Calculated properties

monoclinic In2Ga2Se3Te (space group Pm, no. 6), neutral gallium-site vacancy (V_Ga) (site 4 of 4), 32-atom supercell, referenced to the pure elements by DFT (LDA) -> defect formation energy 1.66 eV
hexagonal zirconium tin silicide (Zr5Sn3Si) (space group P6_3/mcm, no. 193), substitutional antimony on the tin site (Sb_Sn), 1 out of 12 by r²SCAN+SOC (remark: doubtful: it includes the strain energy of another functional's geometry) -> substitution energy -0.54 eV
trigonal Cd4SSe3 (space group P3m1, no. 156), neutral sulfur-site vacancy (V_S) (site 1 of 2), 48-atom supercell, referenced to the pure elements by DFT (r2SCAN) -> defect formation energy 3.18 eV
tetragonal intermetallic Sr2Au4GaAl3 (space group P-4m2, no. 115) by DFT (r2SCAN) -> density of states within about 0.4 eV of the Fermi level 0.432 states/eV per atom
MgHgTe2 (space group P3m1), (11-20) surface, 6.9 Å film by DFT (r2SCAN) -> electron affinity 3.69 eV
ZrMoN2 (space group R-3), Sc substituting for Zr (site 2 of 2), 1 in 12 by optB88-vdW (remark: doubtful: it includes the strain energy of another functional's geometry) -> substitution energy -0.24 eV
orthorhombic copper tin telluride (Cu2SnTe3) (space group Imm2, no. 44), (010) surface plane, 6.4 Å thick layer by hybrid DFT (HSE06) -> calculated band gap 0.51 eV
tetragonal silver copper thallium chloride (AgCuTl2Cl6) (space group I4/mmm, no. 139) by SevenNet-0 (machine-learned potential) -> lowest optical phonon at the zone centre (negative if imaginary) -35.49 cm⁻¹
monoclinic intermetallic Ca2Cu8Al15Pb (space group C2, no. 5) by DFT (r2SCAN) -> lattice constant a 10.34 Å, lattice constant b 8.783 Å, lattice constant c 10.33 Å
tetragonal Al4SnGeTe2 (space group I-4, no. 82) by DFT (r2SCAN) -> hole mass (harmonic mean over directions) 0.224 m_e, energy of mixing from Al2GeTe and Al2SnTe in the I-42d structure 7.130 meV/atom, shear modulus (Hill average) 29.18 GPa, Young's modulus (Hill average) 73.60 GPa, Poisson's ratio (Hill average) 0.261, longitudinal speed of sound in a polycrystal 4.729 km/s
cubic magnesium bismuth nitride (Mg6Bi2N) (space group Fm-3m, no. 225) by LAK -> energy of formation -0.22 eV/atom
(100)-oriented monoclinic intermetallic PtPd6Ag2 surface (space group C2/m, no. 12), 4.1 Å thick layer by hybrid DFT (HSE06) -> density of states within about 0.2 eV of the Fermi level 0.620 states/eV per atom
PtCu6 (space group R-3m), (10-11) surface, 10.4 Å film by DFT (r2SCAN) -> mean distance to the nearest neighbour 2.399 Å, distance between the film's outermost nuclei 9.436 Å, shortest distance between two atoms 2.308 Å
rhombohedral lithium scandium hafnium oxide (LiScHf2O6) (space group R3, no. 146) by RS-DDH -> calculated widest gap near the Fermi level 7.087 eV, calculated gap between filled and empty levels 7.087 eV
SrMn2F6 (space group C2/m), Cr substituting for Mn, 1 in 8 by hybrid DFT (HSE06) (remark: not the ground state) -> calculated widest gap near the Fermi level 3.422 eV, calculated gap between filled and empty levels 3.422 eV, net spin moment of the cell 39 μB, largest spin moment on one atom 4.412 μB
cubic cerium rhodium silicide (Ce4Rh12Si) (space group Im-3m, no. 229) by DFT (r2SCAN) -> lattice constant a 8.244 Å
cubic intermetallic NbPtCu4 (space group F-43m, no. 216) by hybrid DFT (HSE06) (remark: doubtful: the average over energy may be far from the value at the Fermi level itself, and can even change the other way) -> density of states within about 0.4 eV of the Fermi level 0.361 states/eV per atom
rhombohedral GaAlAsSb (space group R3m, no. 160) by DFT (r2SCAN) -> lattice constant a 4.186 Å, lattice constant c 41.03 Å, density 4.694 g/cm³, mean distance to the nearest neighbour 2.524 Å, shortest distance between two atoms 2.461 Å
(101)-oriented tetragonal intermetallic BaCaPb surface (space group P4/nmm, no. 129), 8.9 Å thick layer by hybrid DFT (HSE06) -> electron affinity 3.58 eV
Bi3AsSe3 (space group P21/m), (010) surface, 6.3 Å film by HSE12s -> calculated smallest direct gap 0.501 eV
monoclinic LaInZnTeSe2 (space group Pm, no. 6) by hybrid DFT (HSE06) -> hole mass (harmonic mean over directions) 0.504 m_e, shear modulus (Hill average) 12.14 GPa, Young's modulus (Hill average) 29.90 GPa, energy of mixing from LaInZnTe3 and LaInZnSe3 in the P21/m structure -0.738 meV/atom, Poisson's ratio (Hill average) 0.231, longitudinal speed of sound in a polycrystal 2.607 km/s
monoclinic gallium aluminum arsenide (Ga2Al5As7) (space group Cm, no. 8), neutral arsenic self-interstitial (As_i), 42-atom supercell by DFT (r2SCAN) -> net spin moment of the cell 1 μB, largest spin moment on one atom 0.325 μB
hexagonal intermetallic ZrPtGa (space group P-62m, no. 189) by hybrid DFT (HSE06) -> calculated band gap 0.00 eV
orthorhombic intermetallic TaPd2 (space group Immm, no. 71), substitutional tin on the palladium site (Sn_Pd), 1 out of 18 by hybrid DFT (HSE06) -> density of states within about 0.4 eV of the Fermi level 0.412 states/eV per atom